First-principles data

Calculations on one Mo adatom on strained Al(111) (εxx = εyy = +3%) with transition-state theory on r²SCAN+rVV10 (remark: not checked against measurements; functionals disagree on its spin; the prefactor is assumed, and may be tenfold off) yield a rate per path of exchange with a surface atom (25 °C) of 1.7e+10 s⁻¹, a rate per path of exchange with a surface atom (100 °C) of 6.1e+10 s⁻¹ and a rate per path of exchange with a surface atom (250 °C) of 2.6e+11 s⁻¹.
With transition-state theory on r²SCAN+rVV10 with PBEsol's prefactor, we obtain for one Mo adatom on surface-alloyed Cu(111) (top-layer atomic ratio Mo:Cu = 1:3) (remark: not checked against measurements; functionals disagree on its spin; the added element's arrangement is assumed; the prefactor is assumed, and may be tenfold off) a rate per path of exchange with a surface atom (25 °C) of 3.2 s⁻¹, a rate per path of exchange with a surface atom (100 °C) of 900 s⁻¹, a rate per path of exchange with a surface atom (250 °C) of 560000 s⁻¹ and a rate per path of exchange with a surface atom (400 °C) of 2e+07 s⁻¹.
Calculations on a single Co adatom on Au(111) under 3% of biaxial tension with transition-state theory on RPBE with r²SCAN+rVV10's prefactor (remark: not checked against measurements; the prefactor is assumed, and may be tenfold off) yield a rate per path of exchange with a surface atom (25 °C) of 5.1e+09 s⁻¹, a rate per path of exchange with a surface atom (100 °C) of 1.9e+10 s⁻¹ and a rate per path of exchange with a surface atom (250 °C) of 8.3e+10 s⁻¹.